Calculated properties

Formula	System	Theory	Remark	Result
pristine MgO (100) facet	Si atom (bonded to 2 H and 2 I, and to O of the surface) of intact adsorbed SiH2I2, coverage 0.71 per nm²	r2SCAN ΔSCF on r2SCAN+rVV10 geometries	not checked against measurements	core-level Si 2p3/2 binding-energy shift (relative to Si bonded to 2 H and 2 I in gaseous SiH2I2) -1.97 eV; initial-state part of the Si 2p3/2 shift (relative to Si bonded to 2 H and 2 I in gaseous SiH2I2) -0.99 eV; final-state (screening) part of the Si 2p3/2 shift (relative to Si bonded to 2 H and 2 I in gaseous SiH2I2) -0.98 eV
bare anatase TiO2(101)	Si atom (bonded to H and 3 N) of intact adsorbed SiH(NMe2)3, coverage 0.86 per nm²	r2SCAN ΔSCF on r2SCAN+rVV10 geometries	not checked against measurements; at best metastable, as a reacted form is lower	core-level Si 2p3/2 binding-energy shift (relative to Si bonded to H and 3 N in gaseous SiH(NMe2)3) 1.08 eV; initial-state part of the Si 2p3/2 shift (relative to Si bonded to H and 3 N in gaseous SiH(NMe2)3) 2.26 eV; final-state (screening) part of the Si 2p3/2 shift (relative to Si bonded to H and 3 N in gaseous SiH(NMe2)3) -1.18 eV
clean β-Si3N4(0001) slab	Si atom (in Cl2HSi; bonded to H and 2 Cl, and to N of the surface) of reacted SiHCl3 (split into Cl2HSi (on N and Si) and Cl (on Si)), coverage 0.67 per nm²	r2SCAN ΔSCF on r2SCAN+rVV10 geometries	not checked against measurements; the surface is metastable, as it has a lower form; other products may be lower	core-level Si 2p3/2 binding-energy shift (relative to Si bonded to H and 3 Cl in gaseous SiHCl3) -1.14 eV; initial-state part of the Si 2p3/2 shift (relative to Si bonded to H and 3 Cl in gaseous SiHCl3) 0.24 eV; final-state (screening) part of the Si 2p3/2 shift (relative to Si bonded to H and 3 Cl in gaseous SiHCl3) -1.38 eV
hydroxylated α-Al2O3(0001) termination with 15.3 μ-OH/nm²	Si atom (in a molecule with no bond to the surface; bonded to 3 O and C) of intact adsorbed (3-aminopropyl)triethoxysilane, coverage 0.73 per nm²	HSE06 ΔSCF on r2SCAN+rVV10 geometries	not checked against measurements	core-level Si 2p3/2 binding-energy shift (relative to Si bonded to 3 O and C in gaseous APTES) -0.16 eV
bare W(110)	Si atom (bonded to 4 Cl) of intact adsorbed SiCl4, coverage 0.88 per nm²	RPBE ΔSCF on r2SCAN+rVV10 geometries	not checked against measurements; at best metastable, as a reacted form is lower	core-level Si 2p3/2 binding-energy shift (relative to Si bonded to 4 Cl in gaseous SiCl4, after adding the adsorbate-free surface's work function) -2.24 eV
bare GaN(10-10)	Si atom (bonded to 3 Cl and Si) of intact adsorbed Si2Cl6, coverage 1.01 per nm²	r2SCAN ΔSCF on r2SCAN+rVV10 geometries	not checked against measurements; partly dissociated, with a bond stretched by over 18%; at best metastable, as a reacted form is lower	core-level Si 2p3/2 binding-energy shift (relative to Si bonded to 3 Cl and Si in gaseous Si2Cl6) -1.46 eV; initial-state part of the Si 2p3/2 shift (relative to Si bonded to 3 Cl and Si in gaseous Si2Cl6) -0.05 eV; final-state (screening) part of the Si 2p3/2 shift (relative to Si bonded to 3 Cl and Si in gaseous Si2Cl6) -1.41 eV
Ru(0001) surface with a monolayer of hydrogen adsorbed at fcc hollow sites	Si atom (bonded to 2 F and H, and to 3 Ru of the surface) of intact adsorbed SiF2, coverage 0.99 per nm²	r2SCAN ΔSCF on r2SCAN+rVV10 geometries	not checked against measurements; a bond of the surface opens	core-level Si 2p3/2 binding-energy shift (relative to Si bonded to 2 F in gaseous SiF2, after adding the adsorbate-free surface's work function) -4.01 eV; initial-state part of the Si 2p3/2 shift (relative to Si bonded to 2 F in gaseous SiF2, after adding the adsorbate-free surface's work function) 0.13 eV; final-state (screening) part of the Si 2p3/2 shift (relative to Si bonded to 2 F in gaseous SiF2, after adding the adsorbate-free surface's work function) -4.14 eV
clean Pt(111)	Si atom (in SiH; bonded to H, and to 3 Pt of the surface; one of 2 alike) of reacted Si2H6 (split into 2 × SiH (on Pt) and 4 × H (on Pt)), coverage 0.94 per nm²	r2SCAN ΔSCF on r2SCAN+rVV10 geometries	not checked against measurements; other products may be lower	core-level Si 2p3/2 binding-energy shift (relative to Si bonded to 3 H and Si in gaseous Si2H6, after adding the adsorbate-free surface's work function) -1.11 eV; initial-state part of the Si 2p3/2 shift (relative to Si bonded to 3 H and Si in gaseous Si2H6, after adding the adsorbate-free surface's work function) 2.28 eV; final-state (screening) part of the Si 2p3/2 shift (relative to Si bonded to 3 H and Si in gaseous Si2H6, after adding the adsorbate-free surface's work function) -3.39 eV
pristine AlN (10-10) facet	Si atom (in Cl4Si2; bonded to 2 Cl and Si, and to N of the surface; one of 2 alike) of reacted Si2Cl6 (split into Cl4Si2 (on Al and N) and 2 × Cl (on Al)), coverage 1.08 per nm²	HSE06 ΔSCF on r2SCAN+rVV10 geometries	not checked against measurements; other products may be lower	core-level Si 2p3/2 binding-energy shift (relative to Si bonded to 3 Cl and Si in gaseous Si2Cl6) -1.68 eV
clean Ta(110)	Si atom (bonded to N and 3 C) of intact adsorbed SiMe3(NMe2), coverage 0.81 per nm²	RPBE ΔSCF on r2SCAN+rVV10 geometries	not checked against measurements	core-level Si 2p3/2 binding-energy shift (relative to Si bonded to N and 3 C in gaseous SiMe3(NMe2), after adding the adsorbate-free surface's work function) 0.19 eV
gaseous (dimethylamino)silane (SiH3(NMe2))	Si atom (bonded to 3 H and N), isolated molecule	CCSD(T) with a fixed core hole on r2SCAN+rVV10 geometries	-	core-level Si 2p3/2 binding-energy shift (relative to Si bonded to 4 H in gaseous SiH4) -0.38 eV
wurtzite ZnO(10-10) face after fluorination to 11.9 F atoms per nm²	Si atom (in Cl3Si; bonded to 3 Cl, and to O of the surface) of reacted SiCl4 (split into Cl3Si (on O) and Cl (on Zn)), coverage 0.75 per nm²	r2SCAN ΔSCF on r2SCAN+rVV10 geometries	not checked against measurements; the surface is metastable, as it has a lower form; other products may be lower	core-level Si 2p3/2 binding-energy shift (relative to Si bonded to 4 Cl in gaseous SiCl4) -0.24 eV; initial-state part of the Si 2p3/2 shift (relative to Si bonded to 4 Cl in gaseous SiCl4) 0.81 eV; final-state (screening) part of the Si 2p3/2 shift (relative to Si bonded to 4 Cl in gaseous SiCl4) -1.05 eV